Q: What does DFT (PBEsol) give for the (001) facet of lutetium scandate (LuScO<sub>3</sub>) (Pnma) (10.6 Å thick film)?
A: The γ<sub>surf</sub> is 1.51 J m⁻².

Task: estimate the DFT (r2SCAN) result for the As<sub>2</sub>Mg<sub>2</sub>Sr(11-20) surface (P-3m1) (8.8 Å thick film).
Answer: γ<sub>surf</sub> 0.86 J m⁻²

Q: What does r2SCAN+SOC give for the (110) surface of TaIrZn2 (F-43m) (13.1 Å film) (remark: doubtful: the cells may differ in a second way, such as a distortion that only some of them made, so their differences needn't come from the stated change)?
A: The γ<sub>surf</sub> is 2.01 J m⁻².

Q: What does hybrid DFT (HSE06) give for the NbNiPZr(010) surface (P2<sub>1</sub>/m) (7.1 Å thick film) (remark: doubtful: it includes the strain energy of another functional's geometry)?
A: The γ<sub>surf</sub> is 2.45 J m⁻².

Task: estimate the hybrid DFT (HSE06) result for the Fe<sub>5</sub>GeNi<sub>6</sub>(001) surface (Immm) (5.2 Å thick film) (remark: doubtful: it includes the strain energy of another functional's geometry).
Answer: γ<sub>surf</sub> 2.13 J m⁻²

Task: estimate the hybrid DFT (HSE06) result for the Al<sub>6</sub>CuPt<sub>3</sub>(11-20) surface (P3m1) (6.3 Å thick film) (remark: doubtful: it includes the strain energy of another functional's geometry).
Answer: γ<sub>surf</sub> 1.49 J m⁻²

Q: What does DFT (PBEsol) give for the NiPt<sub>3</sub>(100) surface (I4/mmm) (5.7 Å thick film)?
A: The γ<sub>surf</sub> is 2.30 J m⁻².

Task: estimate the hybrid DFT (HSE06) result for the FeNi<sub>4</sub>Pt<sub>4</sub>(100) surface (I4/mmm) (7.8 Å thick film) (remark: doubtful: it includes the strain energy of another functional's geometry).
Answer: γ<sub>surf</sub> 2.05 J m⁻²

Task: estimate the PET-OMat-S (machine-learned potential) result for the C<sub>4</sub>HfMoZr<sub>2</sub>(010) surface (C2/m) (8.1 Å thick film).
Answer: γ<sub>surf</sub> 2.71 J m⁻²

Q: What does DFT (LDA) give for the (100) surface of Cd2SeTe (Pmn21) (8.9 Å film) (remark: doubtful: it includes the strain energy of another functional's geometry)?
A: The γ<sub>surf</sub> is 0.36 J m⁻².

Task: estimate the MACE-MPA-0 (machine-learned potential) result for the (100) surface of Nb4Mo (I4/m) (10.9 Å film).
Answer: γ<sub>surf</sub> 2.50 J m⁻²

Task: estimate the PET-OMat-S (machine-learned potential) result for the Mg<sub>3</sub>Rh<sub>4</sub>V(110) surface (P4/mmm) (6.5 Å thick film).
Answer: γ<sub>surf</sub> 1.61 J m⁻²

Q: What does MACE-MPA-0 (machine-learned potential) give for the MgSnSr(100) surface (Pnma) (16.2 Å thick film)?
A: The γ<sub>surf</sub> is 0.79 J m⁻².

Task: estimate the DFT (r2SCAN) result for the LiNaTe(100) surface (Pnma) (11.4 Å thick film).
Answer: γ<sub>surf</sub> 0.62 J m⁻²

Task: estimate the DFT (PBEsol) result for the Ge<sub>3</sub>Si<sub>3</sub>VW<sub>2</sub>(110) surface (I4mm) (9.1 Å thick film).
Answer: γ<sub>surf</sub> 2.20 J m⁻²

Task: estimate the DFT (r2SCAN) result for the (11-20) surface of Mg2PbS3 (P-3m1) (5.7 Å film).
Answer: γ<sub>surf</sub> 0.83 J m⁻²

Q: What does r2SCAN+rVV10 give for the NiPt<sub>3</sub>Ta(001) surface (C2/c) (8.9 Å thick film)?
A: The γ<sub>surf</sub> is 2.50 J m⁻².

Q: What does DFT (LDA) give for the CoCu<sub>2</sub>Ni(11-20) surface (R3m) (7.4 Å thick film) (remark: doubtful: it includes the strain energy of another functional's geometry)?
A: The γ<sub>surf</sub> is 2.98 J m⁻².

Q: What does optB88-vdW give for the Rh<sub>3</sub>Sc(111) surface (Pm-3m) (9.0 Å thick film) (remark: doubtful: it includes the strain energy of another functional's geometry)?
A: The γ<sub>surf</sub> is 2.04 J m⁻².

Task: estimate the DFT (PBEsol) result for the Ba<sub>2</sub>Mg<sub>6</sub>Sn<sub>3</sub>(10-10) surface (P-62m) (22.7 Å thick film).
Answer: γ<sub>surf</sub> 0.59 J m⁻²

Task: estimate the DFT (r2SCAN) result for the (110) surface of TaAu5 (C2/m) (8.3 Å film).
Answer: γ<sub>surf</sub> 1.27 J m⁻²

Q: What does r2SCAN+SOC give for the TaTi<sub>3</sub>W<sub>4</sub>(100) surface (Cmm2) (7.9 Å thick film) (remark: doubtful: it includes the strain energy of another functional's geometry)?
A: The γ<sub>surf</sub> is 2.94 J m⁻².

Q: What does SevenNet-l3i5 (machine-learned potential) give for the AlGaPd(100) surface (I4mm) (8.3 Å thick film)?
A: The γ<sub>surf</sub> is 1.02 J m⁻².

Task: estimate the PET-MAD-S 1.6 (machine-learned potential) result for the (11-20) surface of NaInSe2 (R-3m) (7.9 Å film).
Answer: γ<sub>surf</sub> 0.36 J m⁻²

Q: What does DFT (PBEsol) give for the AcCsS<sub>2</sub>(11-20) surface (R3m) (8.8 Å thick film)?
A: The γ<sub>surf</sub> is 0.57 J m⁻².

Q: What does PET-MAD-S 1.6 (machine-learned potential) give for the CGePb(11-20) surface (P-3m1) (5.8 Å thick film)?
A: The γ<sub>surf</sub> is 0.96 J m⁻².

Task: estimate the DFT (PBEsol) result for the Co<sub>3</sub>Fe<sub>2</sub>Pt<sub>4</sub>(001) surface (C2/m) (15.0 Å thick film).
Answer: γ<sub>surf</sub> 2.67 J m⁻²

Task: estimate the hybrid DFT (HSE06) result for the (110) surface of MgZrZn2 (P4/mmm) (8.7 Å film) (remark: doubtful: it includes the strain energy of another functional's geometry).
Answer: γ<sub>surf</sub> 1.25 J m⁻²

Task: estimate the vdW-DF-cx result for the scheelite-type scandium vanadate(001) surface (I4<sub>1</sub>/a) (13.2 Å thick film) (remark: doubtful: it includes the strain energy of another functional's geometry).
Answer: γ<sub>surf</sub> 0.79 J m⁻²

Task: estimate the hybrid DFT (HSE06) result for the (010) surface of Ca3YHf2As6 (C2/m) (11.9 Å film) (remark: doubtful: it includes the strain energy of another functional's geometry).
Answer: γ<sub>surf</sub> 1.11 J m⁻²

Task: estimate the MACE-MPA-0 (machine-learned potential) result for the Ca<sub>2</sub>IrZn<sub>6</sub>(0001) surface (P-3m1) (6.0 Å thick film).
Answer: γ<sub>surf</sub> 0.81 J m⁻²

Task: estimate the DFT (PBEsol) result for the CuLaO<sub>3</sub>(100) surface (P2<sub>1</sub>/c) (12.8 Å thick film).
Answer: γ<sub>surf</sub> 0.68 J m⁻²